Compound	Symmetry	Theory	Remark	Result
ordered CsSbS₀.₅Te₁.₅	P1	r²SCAN	-	harmonic average of the effective mass of holes over crystal directions 1.738 mₑ; highest Γ-point phonon frequency of the simulation cell 345.9 1/cm
ordered PbMgS₁.₅Se₀.₅	Pmm2	PBEsol	-	harmonic average of the effective mass of holes over crystal directions 0.523 mₑ
Ga₂SiS	I4̄2d	r²SCAN	doubtful	harmonic average of the effective mass of holes over crystal directions 0.607 mₑ
Ag₂CsF₃	Immm	MS1	doubtful	harmonic average of the effective mass of holes over crystal directions 2.095 mₑ
ordered CdS₀.₂₅Te₀.₇₅	Pmn2₁	r²SCAN	-	harmonic average of the effective mass of holes over crystal directions 0.290 mₑ; highest Γ-point phonon frequency of the simulation cell 257.1 1/cm
ZnAuCsTe₂	Cmme	optB88-vdW	-	harmonic average of the effective mass of holes over crystal directions 0.526 mₑ
Bi₃SbGe₂O₁₀	P1	r²SCAN	doubtful: two programs disagree under PBEsol	harmonic average of the effective mass of holes over crystal directions 3.076 mₑ
SrZnO2	R-3m	PBEsol	doubtful	harmonic average of the effective mass of holes over crystal directions 1.159 mₑ
Li2MgSnSe2Te2	C2	r²SCAN	doubtful	harmonic average of the effective mass of holes over crystal directions 0.660 mₑ
HfSr₆O₈	Fm3̄m	PBEsol	doubtful	harmonic average of the effective mass of holes over crystal directions 1.320 mₑ
NbTlO₄	P2/c	AM05	doubtful	harmonic average of the effective mass of holes over crystal directions 1.224 mₑ
ordered MgGeP₀.₅As₀.₅Bi	C2	LMBJ	-	harmonic average of the effective mass of holes over crystal directions 0.122 mₑ
PbSn4SeTe4	I4mm	r²SCAN	doubtful: the gap is so narrow that the bands may be inverted	harmonic average of the effective mass of holes over crystal directions 0.093 mₑ
AuKBaF₆	C2	r2SCAN-L	doubtful	harmonic average of the effective mass of holes over crystal directions 5.087 mₑ
ordered Cs₀.₂₅K₀.₂₅Rb₀.₅MgP	I4mm	vdW-DF2	doubtful	harmonic average of the effective mass of holes over crystal directions 0.820 mₑ
Zr2CN4	P-3m1	r²SCAN	-	harmonic average of the effective mass of holes over crystal directions 2.566 mₑ
Pb₇Se₅Te₂	R3̄m	PBEsol	doubtful	harmonic average of the effective mass of holes over crystal directions 0.110 mₑ
GaBAsSb	I2₁2₁2₁	r²SCAN	-	harmonic average of the effective mass of holes over crystal directions 0.154 mₑ; highest Γ-point phonon frequency of the simulation cell 573.0 1/cm
Al₂AgLiS₄	I4̄2m	LDA	doubtful	harmonic average of the effective mass of holes over crystal directions 1.152 mₑ
LaSbO₄	Cmmm	mBJ	-	harmonic average of the effective mass of holes over crystal directions 1.248 mₑ
ordered GaTe₀.₅Se₀.₂₅S₀.₂₅	R3m	LDA	-	harmonic average of the effective mass of holes over crystal directions 0.149 mₑ
GaTl₃O₄Cl₄	Fmm2	r2SCAN+D4	-	harmonic average of the effective mass of holes over crystal directions 1.919 mₑ; highest Γ-point phonon frequency of the simulation cell 628.2 1/cm; mixing enthalpy with respect to Pmmn TlOCl and Pmmn GaOCl 25.97 meV/atom
K4Na2PAs	P-6m2	PBEsol	-	harmonic average of the effective mass of holes over crystal directions 0.741 mₑ; polycrystalline shear modulus in the Voigt-Reuss-Hill approximation 11.26 GPa; VRH-averaged elastic modulus E 27.90 GPa; C11 36.31 GPa; C12 12.07 GPa
WCd₂MgO₆	R3	PBEsol	-	harmonic average of the effective mass of holes over crystal directions 2.481 mₑ; polycrystalline shear modulus in the Voigt-Reuss-Hill approximation 64.85 GPa; VRH-averaged elastic modulus E 167.7 GPa; C11 258.1 GPa; C12 120.5 GPa